Calculated properties

- C6O2N4F6 (space group P21/c): r2SCAN+rVV10 formation energy per atom -0.75 eV atom⁻¹
- BiCsO2 (space group C2/c): r2SCAN meta-GGA magnetic moment 0.00 Bohr magnetons per atom
- Nd2CoGe2 (space group C2/m): DFT (PBEsol) bulk modulus 86 GPa
- ditungsten boride (space group I4/mcm), (101) surface: r2SCAN meta-GGA specific surface energy 3.51 J/m²
- LiO48Sr7W16 (space group P1): r2SCAN+U largest site-resolved magnetic moment 0.46 μB, Js 0.17 T, energy gain of the FM state over the most stable alternative spin configuration 4 meV per magnetic atom
- CSbTi3 (space group Cmcm), face: (1 3 0), rich: Sb: r2SCAN meta-GGA γ_(130) (most stable termination, Sb-rich limit) 0.77 J/m², work function Φ of the lowest-energy (130) surface termination at the Sb-rich limit 4.31 eV
- GeHoIr (space group Pnma), (101) surface: RPBE E_ads(H) from RPBE -0.71 eV, E_ads(S) from RPBE -2.23 eV, DFT-RPBE ΔΔE_ads(H − S) 1.52 eV
- Ba2Be2P3 (space group C2/m): r2SCAN+rVV10 mean atomic volume 22.9 Å³ per atom
- Mg15ZnNb32O96 (space group C2): HSE06 hybrid DFT computed energy band gap 5.20 eV
- Ca2O6RuTi (space group P21/c), (11-3) surface: r2SCAN meta-GGA ΔE_H2O* (r2SCAN) -1.21 eV, ΔE_NH3* (r2SCAN) -1.66 eV, adsorption energy of H2O relative to that of NH3 at the r²SCAN level 0.451 eV
- Ba8CdSn7O16 (space group Cm): r2SCANh computed energy band gap 1.77 eV
- Ca2MgO3 (space group P-3m1), Mg-site Li: the study of a defect (r2SCAN, against HSE06's band edges, with one trapped carrier's self-interaction removed) defect formation enthalpy at mid-gap EF under the growth conditions most favourable to the defect -0.65 eV, ΔHf of the defect at EF = E_VBM + Eg/2 on its energetically preferred site, in its most favorable growth limit -0.65 eV